With r2SCAN meta-GGA, we obtain for the platinum gold indium phosphide Pt4AuInP (P4/mmm, No. 123) a density ρ of 16.50 g/cm^3, a formation energy with respect to competing phases of 59 meV/atom, an atomisation energy per atom of 4.97 eV atom⁻¹ and a D(EF) of 0.24 per eV per atom.